Computed values

| Formula | Symmetry | Theory | Calculated VBM–CBM gap [eV] |
|---|---|---|---|
| beta-RbCuC2 | - | PBEsol+D3 | 1.7 |
| tetragonal CrNi4 | I4/m | SCAN | 0.0 |